Calculated properties

amorphous Ta3N5 network, reaction Ta-N + HF → Ta-F + H-N of one molecule with one Ta-N bond, at one 2.16 Å bond picked as typical, with the attacked Ta bonded to 7 N, and the leaving N to 4 Ta at angles of 101°, 102° and 138° to the bond, in the product
functional: r2SCAN+rVV10
remark: a learned potential made the glass; other bonds change too; the molecule falls apart with no barrier; the search may have missed a lower form
interatomic distance from the attacked Ta center to the leaving-group N: 3.12 Å
Ta–F_mol distance at the attacked Ta: 2.15 Å
distance between the attacking molecule's fluorine and the transferring hydrogen: 2.01 Å
distance d(N–H) between the leaving and transferred atoms: 1.03 Å